- gas-phase dissociation Ru(acac)(cod) → Ru(cod) + acac, acac: acetylacetonato, cod: 1,5-cyclooctadiene: B2GP-PLYP-D3(BJ)//ωB97X-D3(BJ) (remark: not checked against measurements) bond dissociation energy at 0 K 4.18 eV
- dissociation of Pt(acac)2* into Pt(acac)* and acac* on the Pt(111) surface, acac: acetylacetonate: r2SCAN+rVV10//rev-vdW-DF2 (remark: the same calculation in rev-vdW-DF2 missed its lab check; DFT didn't follow the whole path; the saddle is mainly another motion than the bond's breaking) activation barrier from the adsorbed reactant 1.06 eV, energy of the transition state relative to the gas-phase reactant -2.14 eV
- RhAl [Pm-3m], free-standing 1.05 nm thick (110) film, 5 atomic layers, with 8 H atoms/nm² adsorbed in an ordered layer on the top face: RPBE on rescaled r2SCAN geometries density of states at the Fermi level (per atom of the conductor) 0.299 states/(eV atom)
- Al(N(CH3)2)3 adsorbed on Al-terminated Al3Ta(110): rev-vdW-DF2 (remark: this method missed its lab check on binding energies) harmonic free energy of adsorption at 10 Pa (200 °C) -1.38 eV, harmonic free energy of adsorption at 10 Pa (300 °C) -1.06 eV, harmonic free energy of adsorption at 10 Pa (400 °C) -0.74 eV
- HfSi [Pnma, orthorhombic], 0.2 at.% excess Hf: PBEsol + transition-state theory with r2SCAN vibrations (remark: the same calculation in r2SCAN missed its lab check on diffusion in compounds; a lower path may exist) Arrhenius activation energy at 300 °C of the net-transport (not tracer) diffusivity of Si (along a) 3.54 eV, log10 of the net-transport (not tracer) diffusivity of Si in cm²/s at 100 °C (along a) -50.3, log10 of the net-transport (not tracer) diffusivity of Si in cm²/s at 300 °C (along a) -33.6, log10 of the net-transport (not tracer) diffusivity of Si in cm²/s at 400 °C (along a) -29.0
- non-crystalline InGaZnO4, Zn atom (neighbours O at 1.96, 1.96 and 1.99 Å; H at 1.60 Å; nearest metal Ga at 2.91 Å; 1.6 Å from the defect) at an O vacancy holding two H (charge 0; as two H on metals; the missing O was bonded to 3 In and 1 Zn; nearest metals Zn at 1.9 Å, In at 2.2 Å, In at 2.2 Å, In at 2.3 Å and Zn at 3.0 Å): LAK on r2SCAN geometries (remark: such values missed their lab check; a learned potential made the glass) quadrupole coupling C_Q of ⁶⁷Zn -13.0 MHz, field-gradient asymmetry η 0.59
- amorphous In-Ga-Zn oxide (In:Ga:Zn = 1:1:2), Zn atom (bonded to 4 O at 1.94 to 2.02 Å) (the higher in coupling of 2 such), defect-free, quenched sample 1: HSE06 on r2SCAN geometries (remark: such values missed their lab check; a learned potential made the glass) quadrupole coupling C_Q of ⁶⁷Zn 22.5 MHz
- the reaction Mo(CO)5* → Mo(CO)4* + CO* on Mo(111): optB88-vdW//rev-vdW-DF2 (remark: this method puts whole depositions too far uphill) reaction energy (each species adsorbed separately) -0.92 eV